C6 Hf3 Nb2 Ta1(010) slab in No. 12, 9.6 Å film
functional: HSE12s
calculated E_gap: 0.00 eV

Si6 Ta1 Ti2 in No. 21
functional: r2SCAN
calculated E_gap: 0.00 eV

Rh1 S1 Sb1(001) slab in No. 198, 9.0 Å film
functional: HSE06
calculated E_gap: 0.64 eV

Br2 Cl2 Cu1 In1 Tl1 in No. 63
functional: r2SCAN
calculated E_gap: 0.00 eV